Computed values

PBEsol predicts that A15 V3Co has a density of states within about 0.2 eV of the Fermi level of 0.769 states/eV per atom, a shear modulus (Hill average) of 120.0 GPa, a Young's modulus (Hill average) of 307.1 GPa, an elastic constant C11 of 444.0 GPa, an elastic constant C12 of 126.3 GPa and an elastic constant C44 of 99.35 GPa.

PBE predicts that C1 Mo1 Nb1 Si1 [#187] (cell parameters taken from NbMoAlC) has a density of states within about 0.2 eV of the Fermi level of 0.754 states/eV per atom.

r²SCAN gives rock-salt zirconium(IV) carbide (+2.25% biaxial strain parallel to (001), zero out-of-plane strain) a density of states within about 0.2 eV of the Fermi level of 0.134 states/eV per atom, a Drude plasma energy (mean over directions) of 3.176 eV, a Drude plasma energy (in the basal plane) of 3.184 eV, a Drude plasma energy (along c) of 3.159 eV, a resistivity times mean free path, ρλ (mean over directions) of 33.23 10⁻¹⁶ Ω m² and a resistivity times mean free path, ρλ (in the basal plane) of 32.82 10⁻¹⁶ Ω m².

PBE gives α-germanium (remark: doubtful) a density of states within about 0.2 eV of the Fermi level of 0.026 states/eV per atom.